Calculated properties

Q: What does r2SCAN give for Cu₂Sc₆Zn (Immm)?
A: The average Bader volume of Sc is 15.9 Å³, the average Bader volume of Cu is 26.1 Å³ and the average Bader volume of Zn is 34.6 Å³.

Q: What does r2SCAN give for Au₃Ba₂In₄Rh (P4̄m2)?
A: The ωp is 4.17 eV, the Fermi velocity vF (rms) is 5.70 ×10⁵ m/s, the ρλ is 16.7 ×10⁻¹⁶ Ω m², the minimum plasma frequency is 2.80 eV, the maximum plasma frequency is 4.71 eV and the figure of merit ρλ along the optimal transport axis is 12.9 ×10⁻¹⁶ Ω m².